DFT results

* gas-phase dissociative ionization e⁻ + SiF3(OEt) → SiF3⁺ + OEt + 2 e⁻: r2SCAN-D4//ωB97X-D3(BJ) (remark: not checked against measurements; a structure keeps a stray imaginary mode) thermochemical reaction threshold ΔE(0 K) 14.29 eV
* dissociation of adsorbed CH2C(CH2)CH2O into adsorbed trimethylenemethane and O on Ru(10-15), tmm: trimethylenemethane: r2SCAN+rVV10//rev-vdW-DF2 (remark: not checked against measurements) Δ_rE for separately adsorbed species -1.25 eV
* gaseous NSi2H6⁻, singlet, anion of: disilylaminyl radical: ωB97X-D3(BJ) zero-point vibrational energy (ZPVE) 1.447 eV
* a-InGaZnO4 model prepared by cooling at 270 K/ps, In atom (bonded to 5 O; to 6 O without the defect; 2.82 Å from the defect) at an O vacancy (charge +2; the missing O was bonded to 2 In and 1 Ga; nearest metals Ga at 2.1 Å, In at 2.4 Å, In at 2.8 Å, Ga at 3.5 Å and In at 3.8 Å): DFT (r2SCAN) (remark: not checked against measurements; a learned potential made the glass; includes a lasting rearrangement of the glass; without the cell's charged background, about 0.2 eV higher per unit of positive charge; with the core hole its sign may differ) In 1s binding energy shift without final-state effects, relative to the In average in the defect-free film 0.07 eV, initial-state In 1s core-level shift (CLS) from the same atom's binding energy in the pristine structure 0.60 eV
* gas-phase dissociation Si(SiMe3)F2⁺ → SiF2 + SiMe3⁺: ωB97M-V//ωB97X-D3(BJ) (remark: not checked against measurements) 0 K dissociation energy 0.73 eV
* gaseous TeBr4, name: tellurium tetrabromide: binary-encounter-Bethe (BEB) theory on Hartree-Fock orbitals with an ωB97M-V threshold (remark: not checked against measurements) total electron-impact ionization cross section Q_ion(70 eV) 19.7 Å², total electron-impact ionization cross section Q_ion(100 eV) 18.3 Å², total electron-impact ionization cross section Q_ion(200 eV) 13.6 Å², total electron-impact ionization cross section Q_ion(500 eV) 7.59 Å², total electron-impact ionization cross section Q_ion(1000 eV) 4.50 Å²
* pristine Rh(111), Cl atom (bonded to 3 Rh of the surface) of reacted SiMe3Cl (split into C2H6Si (on Rh), CH3 (on Rh) and Cl (on Rh)), coverage = 1.01/nm2: r2SCAN on r2SCAN+rVV10 geometries (remark: other products may be lower) ground-state partial charge on Cl from Bader analysis -0.43 e, q_Bader(Cl) with the core hole (hole charge included) -0.03 e, screening electrons gained by the adsorbate with the core hole (Bader count, which overstates charge transfer) 0.66
* gas-phase dissociative electron attachment e⁻ + Ga(acac)3 → Ga(acac)2⁻ (rearranged) + acac, acac: acetylacetonato: B2GP-PLYP-D3(BJ)//ωB97X-D3(BJ) (remark: not checked against measurements) thermochemical reaction threshold ΔE(0 K) 2.66 eV